GGA-PBEsol run on B diffusion along the Σ9 (114)[1-10] symmetric tilt grain boundary in fcc Rh (remark: the same calculation in r2SCAN missed its lab check) finished: energy of the substitutional B above the most stable state of B there = 1.11 eV, energy of the interstitial B above the most stable state of B there = 0.00 eV